First-principles data

When an In atom (neighbours O at 2.07, 2.14, 2.15, 2.19 and 2.34 Å; nearest metal In at 3.29 Å; 2.66 Å from the defect) at an O vacancy (charge +2; the missing O was bonded to 4 In; nearest metals In at 2.2 Å, In at 2.6 Å, In at 2.7 Å, In at 3.1 Å and In at 3.6 Å) in amorphous multicomponent oxide with In, Ga and Zn cations in a mole ratio of 3:1:1 is calculated with r²SCAN ΔSCF (remark: not checked against measurements; a learned potential made the glass; without the cell's charged background, about 0.2 eV higher per unit of positive charge), the ΔEB(In 3d) with respect to the pristine-film In average is 0.42 eV.
When an In atom (with a share of the trapped electrons; neighbours O at 2.12, 2.14, 2.16 and 2.45 Å; nearest metal Zn at 2.75 Å; 3.15 Å from the defect) at interstitial H (charge -1; as a hydroxyl; nearest metals Zn at 2.4 Å, Zn at 2.4 Å, Ga at 2.8 Å, In at 2.9 Å and Ga at 3.0 Å) in amorphous multicomponent oxide with In, Ga and Zn cations in a mole ratio of 2:1:1 is calculated with HSE06 ΔSCF on r²SCAN geometries (remark: not checked against measurements; a learned potential made the glass; it may ionize in a larger cell; metals trap two of the electrons, and in HSE06 such forms are almost never as stable as charge +1; without the cell's charged background, about 0.2 eV higher per unit of positive charge), the ΔEB(In 3d) with respect to the pristine-film In average is -0.36 eV.
When an In atom (with a share of the trapped electrons; neighbours O at 2.11, 2.12, 2.15 and 2.35 Å; nearest metal In at 3.05 Å; 4.42 Å from the defect) at interstitial H (charge -1; as a hydroxyl; nearest metals In at 2.6 Å, In at 2.7 Å, In at 2.8 Å, In at 2.8 Å and In at 2.9 Å) in amorphous In2O3 is calculated with LAK ΔSCF on r²SCAN geometries (remark: not checked against measurements; a learned potential made the glass; metals trap two of the electrons, and in HSE06 such forms are almost never as stable as charge +1; includes a lasting rearrangement of the glass; without the cell's charged background, about 0.2 eV higher per unit of positive charge), the ΔEB(In 3d) with respect to the pristine-film In average is -0.07 eV.
We ran r²SCAN ΔSCF on an In atom (with a share of the trapped electrons; neighbours O at 2.10, 2.13, 2.18 and 2.47 Å; H at 2.29 Å; nearest metal In at 3.18 Å; 1.85 Å from the defect) at an O vacancy holding one H (charge -1; as H on metal; the missing O was bonded to 4 In; nearest metals In at 1.9 Å, In at 1.9 Å, In at 2.2 Å, In at 2.7 Å and In at 3.9 Å) in amorphous multicomponent oxide with In, Ga and Zn cations in a mole ratio of 4:1:1 (remark: not checked against measurements; a learned potential made the glass; it may ionize in a larger cell; metals trap two of the electrons, and in HSE06 such forms are almost never as stable as charge +1; without the cell's charged background, about 0.2 eV higher per unit of positive charge) and found that its ΔEB(In 3d) with respect to the pristine-film In average is -0.21 eV.
We ran HSE06 ΔSCF on r²SCAN geometries on an In atom (neighbours O at 2.17, 2.17, 2.17, 2.18, 2.20 and 2.23 Å; nearest metal In at 3.06 Å; 3.67 Å from the defect) at an O vacancy (charge +2; the missing O was bonded to 3 In; nearest metals In at 2.3 Å, In at 2.5 Å, In at 3.0 Å, In at 3.6 Å and In at 3.7 Å) in a-In-Zn-O (cation ratio In:Zn = 5:1) (remark: not checked against measurements; a learned potential made the glass; includes a lasting rearrangement of the glass; without the cell's charged background, about 0.2 eV higher per unit of positive charge) and found that its ΔEB(In 3d) with respect to the pristine-film In average is -0.12 eV.
When an In atom (with a share of the trapped electrons; neighbours O at 2.14, 2.15 and 2.20 Å; nearest metal Ga at 2.77 Å; 1.7 Å from the defect) at an O vacancy holding one H (charge -1; as H on metal; the missing O was bonded to 2 In and 1 Ga; nearest metals Ga at 1.6 Å, In at 1.7 Å, In at 2.4 Å, Zn at 3.3 Å and Zn at 3.7 Å) in amorphous multicomponent oxide with In, Ga and Zn cations in a mole ratio of 5:1:6 is calculated with LAK ΔSCF on r²SCAN geometries (remark: not checked against measurements; a learned potential made the glass; it may ionize in a larger cell; metals trap two of the electrons, and in HSE06 such forms are almost never as stable as charge +1; without the cell's charged background, about 0.2 eV higher per unit of positive charge), the ΔEB(In 3d) with respect to the pristine-film In average is -0.41 eV.
We ran HSE06 ΔSCF on r²SCAN geometries on an In atom (with a share of the trapped electrons; neighbours O at 2.15, 2.20, 2.22 and 2.28 Å; nearest metal Zn at 2.74 Å; 2.74 Å from the defect) at an O vacancy holding one H (charge -1; as H on metal; the missing O was bonded to 1 In and 3 Zn; nearest metals Zn at 1.8 Å, Zn at 2.0 Å, Zn at 2.2 Å, In at 2.7 Å and Zn at 3.0 Å) in a-In-Zn-O (cation ratio In:Zn = 1:5) (remark: not checked against measurements; a learned potential made the glass; it may ionize in a larger cell; metals trap two of the electrons, and in HSE06 such forms are almost never as stable as charge +1; includes a lasting rearrangement of the glass; without the cell's charged background, about 0.2 eV higher per unit of positive charge) and found that its ΔEB(In 3d) with respect to the pristine-film In average is -0.43 eV.
We ran LAK ΔSCF on r²SCAN geometries on an In atom (neighbours O at 2.14, 2.15, 2.15, 2.32 and 2.55 Å; H at 1.74 Å; nearest metal Ga at 3.24 Å; 1.74 Å from the defect) at interstitial H (charge -1; as H on metal; nearest metals In at 1.7 Å, In at 2.7 Å, In at 2.9 Å, In at 3.3 Å and In at 3.4 Å) in a-In-Ga-O (cation ratio In:Ga = 2:1) (remark: not checked against measurements; a learned potential made the glass; usually not the lowest form at this charge; includes a lasting rearrangement of the glass; without the cell's charged background, about 0.2 eV higher per unit of positive charge) and found that its ΔEB(In 3d) with respect to the pristine-film In average is -0.24 eV.
We ran r²SCAN ΔSCF on an In atom (with a share of the trapped electrons; neighbours O at 2.10, 2.16 and 2.29 Å; nearest metal In at 2.99 Å; 2.49 Å from the defect) at interstitial H (charge -1; as a hydroxyl; nearest metals In at 2.5 Å, In at 2.6 Å, Ga at 2.6 Å, In at 2.6 Å and In at 2.8 Å) in amorphous multicomponent oxide with In, Ga and Zn cations in a mole ratio of 3:2:1 (remark: not checked against measurements; a learned potential made the glass; it may ionize in a larger cell; metals trap two of the electrons, and in HSE06 such forms are almost never as stable as charge +1; without the cell's charged background, about 0.2 eV higher per unit of positive charge) and found that its ΔEB(In 3d) with respect to the pristine-film In average is -0.36 eV.
When an In atom (neighbours O at 2.02, 2.07, 2.26 and 2.27 Å; H at 1.79 Å; nearest metal Zn at 3.31 Å; 1.79 Å from the defect) at an O vacancy holding two H (charge +2; as one H on metal and a hydroxyl; the missing O was bonded to 2 In, 1 Ga and 1 Zn; nearest metals In at 2.2 Å, Zn at 2.2 Å, In at 2.3 Å, Ga at 2.3 Å and In at 3.4 Å) in amorphous multicomponent oxide with In, Ga and Zn cations in a mole ratio of 5:1:3 is calculated with r²SCAN ΔSCF (remark: not checked against measurements; a learned potential made the glass; without the cell's charged background, about 0.2 eV higher per unit of positive charge), the ΔEB(In 3d) with respect to the pristine-film In average is 0.17 eV.
When an In atom (with a share of the trapped electrons; neighbours O at 2.18, 2.21 and 2.24 Å; nearest metal Ga at 2.66 Å; 1.88 Å from the defect) at an O vacancy holding one H (charge -1; as H on metal; the missing O was bonded to 1 In, 1 Ga and 1 Zn; nearest metals Ga at 1.6 Å, In at 1.9 Å, Zn at 1.9 Å, Ga at 3.2 Å and In at 3.5 Å) in amorphous InGaZnO4 (cooled at 3 K/ps) is calculated with r²SCAN ΔSCF (remark: not checked against measurements; a learned potential made the glass; metals trap two of the electrons, and in HSE06 such forms are almost never as stable as charge +1; includes a lasting rearrangement of the glass; without the cell's charged background, about 0.2 eV higher per unit of positive charge), the ΔEB(In 3d) with respect to the pristine-film In average is -0.23 eV.
When a complex of a Cd atom occupying an In lattice site and a P vacancy in ZB InP (charge +2, atom: In with 3 P at 2.49 to 2.50 Å, 3.1 Å from the defect) is calculated with PBEsol ΔSCF on r²SCAN geometries (remark: such values missed their lab check, which had only other elements; one k-point can split like atoms by about 0.3 eV), the EB(In 3d) − EB(In 3d, perfect crystal) is 0.95 eV.
When an In atom (with a share of the trapped electrons; neighbours O at 2.17, 2.21 and 2.23 Å; nearest metal Zn at 2.85 Å; 1.56 Å from the defect) at an O vacancy holding one H (charge -1; as H on metal; the missing O was bonded to 1 In and 3 Zn; nearest metals In at 1.6 Å, Zn at 2.0 Å, Zn at 2.0 Å, Zn at 2.2 Å and Zn at 3.1 Å) in amorphous multicomponent oxide with In, Ga and Zn cations in a mole ratio of 2:1:3 is calculated with LAK ΔSCF on r²SCAN geometries (remark: not checked against measurements; a learned potential made the glass; it may ionize in a larger cell; metals trap two of the electrons, and in HSE06 such forms are almost never as stable as charge +1; without the cell's charged background, about 0.2 eV higher per unit of positive charge), the ΔEB(In 3d) with respect to the pristine-film In average is -0.15 eV.
We ran HSE06 ΔSCF on r²SCAN geometries on an In atom (with a share of the trapped electrons; neighbours O at 2.08, 2.09 and 2.15 Å; nearest metal In at 2.66 Å; 3.97 Å from the defect) at interstitial H (charge -1; as a hydroxyl; nearest metals Zn at 2.4 Å, Zn at 2.5 Å, In at 2.9 Å, Zn at 3.0 Å and In at 3.1 Å) in a-In-Zn-O (cation ratio In:Zn = 1:2) (remark: not checked against measurements; a learned potential made the glass; it may ionize in a larger cell; metals trap two of the electrons, and in HSE06 such forms are almost never as stable as charge +1; includes a lasting rearrangement of the glass; without the cell's charged background, about 0.2 eV higher per unit of positive charge) and found that its ΔEB(In 3d) with respect to the pristine-film In average is -0.14 eV.
When an In atom (neighbours O at 2.06, 2.08, 2.11, 2.12 and 2.23 Å; nearest metal Zn at 3.19 Å) in amorphous multicomponent oxide with In, Ga and Zn cations in a mole ratio of 1:3:6 (quenched sample no. 5, free of defects) is calculated with HSE06 ΔSCF on r²SCAN geometries (remark: not checked against measurements; a learned potential made the glass), the ΔEB(In 3d) with respect to the pristine-film In average is -0.01 eV.
We ran HSE06 ΔSCF on r²SCAN geometries on an In atom (with a share of the trapped electrons; neighbours O at 2.15, 2.21, 2.27, 2.36 and 2.36 Å; nearest metal In at 2.74 Å; 2.72 Å from the defect) at interstitial H (charge -1; as a hydroxyl; nearest metals Ga at 2.4 Å, In at 2.6 Å, In at 2.7 Å, In at 2.7 Å and In at 3.2 Å) in amorphous multicomponent oxide with In, Ga and Zn cations in a mole ratio of 10:1:1 (remark: not checked against measurements; a learned potential made the glass; metals trap two of the electrons, and in HSE06 such forms are almost never as stable as charge +1; includes a lasting rearrangement of the glass; without the cell's charged background, about 0.2 eV higher per unit of positive charge) and found that its ΔEB(In 3d) with respect to the pristine-film In average is -0.03 eV.
We ran LAK ΔSCF on r²SCAN geometries on an In atom (with a share of the trapped electrons; neighbours O at 2.10, 2.13, 2.16 and 2.24 Å; nearest metal In at 2.83 Å; 2.65 Å from the defect) at interstitial H (charge -1; as a hydroxyl; nearest metals Zn at 2.4 Å, In at 2.7 Å, In at 2.8 Å, In at 2.8 Å and Ga at 3.4 Å) in amorphous multicomponent oxide with In, Ga and Zn cations in a mole ratio of 4:2:3 (remark: not checked against measurements; a learned potential made the glass; it may ionize in a larger cell; metals trap two of the electrons, and in HSE06 such forms are almost never as stable as charge +1; includes a lasting rearrangement of the glass; without the cell's charged background, about 0.2 eV higher per unit of positive charge) and found that its ΔEB(In 3d) with respect to the pristine-film In average is -0.15 eV.
We ran HSE06 ΔSCF on r²SCAN geometries on an In atom (neighbours O at 2.01, 2.13, 2.14, 2.16 and 2.23 Å; nearest metal In at 3.15 Å) in a-In-Ga-O (cation ratio In:Ga = 1:5) (quenched sample no. 5, free of defects) (remark: not checked against measurements; a learned potential made the glass) and found that its ΔEB(In 3d) with respect to the pristine-film In average is 0.10 eV.
We ran HSE06 ΔSCF on an In atom (bonded to 4 O at 2.04 to 2.12 Å and 1 F at 2.21 Å; bonded to the added F; 0.7 Å into the amorphous HfO2 from the interface) at an O vacancy with added F (charge +1; 2.3 Å into the amorphous HfO2 from the interface) in a stack of a-HfO2/a-In2O3 stack (remark: atoms' shifts narrowly missed their lab check; one small model of the interface; includes this model's interface dipole) and found that its In 3d BE shift (reference: mean peak position inside the amorphous In2O3, defect absent) is 0.39 eV.
We ran r²SCAN ΔSCF on an In atom (neighbours O at 2.07, 2.11, 2.12, 2.16 and 2.19 Å; nearest metal Zn at 3.05 Å) in amorphous multicomponent oxide with In, Ga and Zn cations in a mole ratio of 1:1:4 (quenched sample no. 5, free of defects) (remark: not checked against measurements; a learned potential made the glass) and found that its ΔEB(In 3d) with respect to the pristine-film In average is -0.14 eV.
We ran LAK ΔSCF on r²SCAN geometries on an In atom (with a share of the trapped electrons; neighbours O at 2.16, 2.21, 2.25 and 2.45 Å; nearest metal In at 2.89 Å; 2.93 Å from the defect) at interstitial H (charge -1; as a hydroxyl; nearest metals Zn at 2.4 Å, Zn at 2.9 Å, In at 2.9 Å, Zn at 2.9 Å and In at 3.0 Å) in a-In-Zn-O (cation ratio In:Zn = 1:3) (remark: not checked against measurements; a learned potential made the glass; it may ionize in a larger cell; metals trap two of the electrons, and in HSE06 such forms are almost never as stable as charge +1; includes a lasting rearrangement of the glass; without the cell's charged background, about 0.2 eV higher per unit of positive charge) and found that its ΔEB(In 3d) with respect to the pristine-film In average is -0.67 eV.
We ran r²SCAN ΔSCF on an In atom (with a share of the trapped electrons; neighbours O at 2.11, 2.11 and 2.24 Å; nearest metal In at 2.91 Å; 3.6 Å from the defect) at an O vacancy holding one H (charge -1; as H on metal; the missing O was bonded to 1 In and 2 Ga; nearest metals Ga at 1.9 Å, Ga at 1.9 Å, Zn at 3.0 Å, Ga at 3.1 Å and Ga at 3.2 Å) in amorphous multicomponent oxide with In, Ga and Zn cations in a mole ratio of 1:2:1 (remark: not checked against measurements; a learned potential made the glass; it may ionize in a larger cell; metals trap two of the electrons, and in HSE06 such forms are almost never as stable as charge +1; includes a lasting rearrangement of the glass; without the cell's charged background, about 0.2 eV higher per unit of positive charge) and found that its ΔEB(In 3d) with respect to the pristine-film In average is -0.76 eV.
We ran r²SCAN ΔSCF on an In atom (with a share of the trapped electrons; neighbours O at 2.15, 2.17 and 2.41 Å; nearest metal Zn at 2.99 Å; 1.99 Å from the defect) at an O vacancy holding one H (charge -1; as H on metal; the missing O was bonded to 1 In and 3 Zn; nearest metals Zn at 1.7 Å, Zn at 1.9 Å, In at 2.0 Å, Zn at 2.1 Å and Zn at 3.3 Å) in amorphous multicomponent oxide with In, Ga and Zn cations in a mole ratio of 3:1:2 (remark: not checked against measurements; a learned potential made the glass; it may ionize in a larger cell; metals trap two of the electrons, and in HSE06 such forms are almost never as stable as charge +1; without the cell's charged background, about 0.2 eV higher per unit of positive charge) and found that its ΔEB(In 3d) with respect to the pristine-film In average is -0.67 eV.
When an In atom (neighbours O at 2.07, 2.11, 2.22 and 2.32 Å; H at 1.97 Å; nearest metal In at 3.33 Å; 1.97 Å from the defect) at an O vacancy holding one H (charge -1; as H on metal; the missing O was bonded to 4 In; nearest metals In at 2.0 Å, In at 2.3 Å, In at 2.3 Å, In at 2.3 Å and In at 3.6 Å) in a-In-Ga-O (cation ratio In:Ga = 3:1) is calculated with LAK ΔSCF on r²SCAN geometries (remark: not checked against measurements; a learned potential made the glass; it may ionize in a larger cell; metals trap two of the electrons, and in HSE06 such forms are almost never as stable as charge +1; without the cell's charged background, about 0.2 eV higher per unit of positive charge), the ΔEB(In 3d) with respect to the pristine-film In average is 0.53 eV.
When an In atom (with a share of the trapped electrons; neighbours O at 2.08, 2.12 and 2.13 Å; nearest metal Ga at 2.65 Å; 2.03 Å from the defect) at an O vacancy holding one H (charge -1; as H on metal; the missing O was bonded to 1 In, 1 Ga and 1 Zn; nearest metals Ga at 1.5 Å, Zn at 1.9 Å, In at 2.0 Å, Zn at 3.4 Å and Zn at 3.7 Å) in amorphous In-Ga-Zn oxide (In:Ga:Zn = 2:1:2) is calculated with HSE06 ΔSCF on r²SCAN geometries (remark: not checked against measurements; a learned potential made the glass; it may ionize in a larger cell; metals trap two of the electrons, and in HSE06 such forms are almost never as stable as charge +1; without the cell's charged background, about 0.2 eV higher per unit of positive charge), the ΔEB(In 3d) with respect to the pristine-film In average is -0.90 eV.
When an In atom (neighbours O at 2.06, 2.15, 2.18, 2.19, 2.20 and 2.29 Å; nearest metal Ga at 3.00 Å; 3.15 Å from the defect) at interstitial H (charge +1; as a hydroxyl; nearest metals Ga at 2.5 Å, Ga at 2.6 Å, Ga at 2.8 Å, Ga at 2.9 Å and In at 3.1 Å) in a-In-Ga-O (cation ratio In:Ga = 1:2) is calculated with HSE06 ΔSCF on r²SCAN geometries (remark: not checked against measurements; a learned potential made the glass; includes a lasting rearrangement of the glass; without the cell's charged background, about 0.2 eV higher per unit of positive charge), the ΔEB(In 3d) with respect to the pristine-film In average is -0.20 eV.
We ran r²SCAN ΔSCF on an In atom (neighbours O at 2.05, 2.06, 2.08, 2.21 and 2.35 Å; nearest metal In at 3.01 Å; 2.61 Å from the defect) at interstitial H (charge +1; as a hydroxyl; nearest metals In at 2.6 Å, In at 2.6 Å, In at 3.0 Å, In at 3.4 Å and In at 3.4 Å) in a-In-Ga-O (cation ratio In:Ga = 1:1) (remark: not checked against measurements; a learned potential made the glass; without the cell's charged background, about 0.2 eV higher per unit of positive charge) and found that its ΔEB(In 3d) with respect to the pristine-film In average is -0.02 eV.
We ran PBEsol ΔSCF on HSE06 geometries on an In atom (bonded to 4 O at 2.11 to 2.19 Å and 1 S at 2.57 Å; bonded to the added S; 0.8 Å into the amorphous Al2O3 from the interface) at an O vacancy with added S (charge +2; 1.6 Å into the amorphous InGaZnO4 from the interface) in a stack of a-Al2O3/a-InGaZnO4 stack (remark: atoms' shifts narrowly missed their lab check; one small model of the interface) and found that its In 3d chemical shift relative to the same atom in the absence of the defect is 0.46 eV, its In 3d chemical shift due to initial-state effects, relative to the same atom in the defect-free system is 0.66 eV and its final-state component of the In 3d CLS vs. the same atom in the defect-free cell is -0.20 eV.
When a complex of In on a lattice site and N on a lattice site in diamond-cubic Ge (at the measured lattice, charge 0, atom: In with 1 N at 2.34 Å and 3 Ge at 2.60 to 2.61 Å, part of the defect) is calculated with HSE06 ΔSCF on r²SCAN geometries (remark: such values missed their lab check, which had only other elements; one k-point can split like atoms by about 0.3 eV), the In 3d core-level binding energy shift relative to substitutional In on the Ge site in charge state -1 is 0.81 eV.
When In on Hf's site next to S on O's site in monoclinic HfO2 (P21/c) (charge +3, on the O site with 4 Hf at 2.14 to 2.25 Å, atom: In with 6 O at 2.04 to 2.46 Å and 1 S at 2.59 Å, part of the defect) is calculated with r²SCAN ΔSCF (remark: such values missed their lab check, which had only other elements), the In 3d core-level binding energy shift relative to substitutional In on the Hf site in charge state -1 is 0.88 eV, the initial-state term of ΔEB(In 3d) (reference: In on the Hf site, defect charge -1) is 1.07 eV and the core-hole screening contribution to the In 3d binding-energy shift with respect to substitutional In_Hf with charge -1 is -0.19 eV.
When an In atom (bonded to 5 O at 2.05 to 2.16 Å; 3.0 Å from the defect's centre; 1.3 Å into the amorphous InGaZnO4 from the interface) at an O vacancy with added H (charge +1; 0.1 Å into the amorphous SiO2 from the interface) in a stack of amorphous SiO2 on an amorphous InGaZnO4 substrate (structural model 2) is calculated with r²SCAN ΔSCF on HSE06 geometries (remark: atoms' shifts narrowly missed their lab check; one small model of the interface; includes a wider rearrangement of the stack), the In 3d BE shift (reference: mean peak position inside the amorphous InGaZnO4, defect absent) is 0.54 eV.
We ran LAK ΔSCF on r²SCAN geometries on an In atom (with a share of the trapped electrons; neighbours O at 2.12, 2.19, 2.32 and 2.59 Å; nearest metal Ga at 2.76 Å; 2.91 Å from the defect) at interstitial H (charge -1; as a hydroxyl; nearest metals In at 2.6 Å, In at 2.7 Å, In at 2.7 Å, In at 2.8 Å and In at 2.9 Å) in amorphous multicomponent oxide with In, Ga and Zn cations in a mole ratio of 2:3:1 (remark: not checked against measurements; a learned potential made the glass; it may ionize in a larger cell; metals trap two of the electrons, and in HSE06 such forms are almost never as stable as charge +1; includes a lasting rearrangement of the glass; without the cell's charged background, about 0.2 eV higher per unit of positive charge) and found that its ΔEB(In 3d) with respect to the pristine-film In average is -0.64 eV.